Q: What does r²SCAN give for IrGaSn<sub>3</sub> (#12)?
A: The elastic constant (C11) is 146 GPa, the elastic constant (C12) is 50.8 GPa, the elastic constant (C13) is 80.4 GPa, the elastic constant (C22) is 161 GPa, the elastic constant (C23) is 35.3 GPa and the elastic constant (C33) is 147 GPa.

Task: estimate the r2SCAN+rVV10 result for CoVS<sub>3</sub> (#11).
Answer: elastic constant (C46) -11.9 GPa

Q: What does r2SCAN+rVV10 give for ScTa<sub>2</sub>S<sub>6</sub> (#12)?
A: The elastic constant (C46) is 22.6 GPa.

Q: What does r²SCAN give for CaAl<sub>2</sub>S<sub>4</sub> (#66)?
A: The elastic constant (C44) is 13.0 GPa, the elastic constant (C55) is 26.8 GPa and the elastic constant (C66) is 29.4 GPa.

Task: estimate the r²SCAN result for LuOsB<sub>4</sub> (#55).
Answer: elastic constant (C11) 524 GPa, elastic constant (C12) 131 GPa, elastic constant (C13) 121 GPa, elastic constant (C22) 523 GPa, elastic constant (C23) 121 GPa and elastic constant (C33) 476 GPa

Q: What does r²SCAN give for Hf<sub>2</sub>InN (#160)?
A: The elastic constant (C11) is 293 GPa, the elastic constant (C12) is 69.6 GPa, the elastic constant (C13) is 101 GPa, the elastic constant (C33) is 257 GPa, the elastic constant (C44) is 97.5 GPa and the elastic constant (C14) is -7.4 GPa.

Q: What does r²SCAN give for Al<sub>4</sub>TiO<sub>8</sub> (#12)?
A: The elastic constant (C46) is -10.5 GPa.

Q: What does r²SCAN give for Y<sub>6</sub>Pd<sub>5</sub>Cu (#65)?
A: The elastic constant (C44) is 31.2 GPa, the elastic constant (C55) is 31.4 GPa and the elastic constant (C66) is 37.3 GPa.

Task: estimate the r²SCAN result for Rb<sub>2</sub>WO<sub>4</sub> (#12).
Answer: elastic constant (C44) 6.2 GPa, elastic constant (C55) 5.9 GPa, elastic constant (C66) 8.9 GPa, elastic constant (C15) 0.9 GPa, elastic constant (C25) 2.0 GPa and elastic constant (C35) 2.4 GPa

Task: estimate the r²SCAN result for Mn<sub>3</sub>Ge<sub>2</sub> (#166).
Answer: elastic constant (C11) 171 GPa, elastic constant (C12) 24.6 GPa, elastic constant (C13) 21.0 GPa, elastic constant (C33) 176 GPa, elastic constant (C44) 65.3 GPa and elastic constant (C14) -8.8 GPa

Q: What does r²SCAN give for SrCu<sub>2</sub>BS<sub>4</sub> (#121)?
A: The elastic constant (C11) is 147 GPa, the elastic constant (C12) is 72.5 GPa, the elastic constant (C13) is 57.1 GPa, the elastic constant (C33) is 81.3 GPa, the elastic constant (C44) is 38.0 GPa and the elastic constant (C66) is 52.4 GPa.

Task: estimate the r²SCAN result for SmTiGe (I4/mmm).
Answer: elastic constant (C11) 136 GPa, elastic constant (C12) 62.8 GPa, elastic constant (C13) 55.9 GPa, elastic constant (C33) 153 GPa, elastic constant (C44) 56.1 GPa and elastic constant (C66) 91.2 GPa

Task: estimate the r2SCAN+rVV10 result for KF·2H2O (Pmc21).
Answer: elastic constant (C44) 13.0 GPa, elastic constant (C55) 4.7 GPa and elastic constant (C66) 9.6 GPa

Q: What does r2SCAN+rVV10 give for Ba<sub>2</sub>RuIrGe<sub>2</sub> (#115)?
A: The elastic constant (C11) is 135 GPa, the elastic constant (C12) is 43.5 GPa, the elastic constant (C13) is 16.5 GPa, the elastic constant (C33) is 18.4 GPa, the elastic constant (C44) is 11.5 GPa and the elastic constant (C66) is 64.5 GPa.

Q: What does r2SCAN+rVV10 give for BaPTe<sub>3</sub> (#14)?
A: The elastic constant (C46) is -5.9 GPa.

Task: estimate the r²SCAN result for Rh<sub>3</sub>PdSi<sub>2</sub> (#26).
Answer: elastic constant (C44) 49.1 GPa, elastic constant (C55) 117 GPa and elastic constant (C66) 68.7 GPa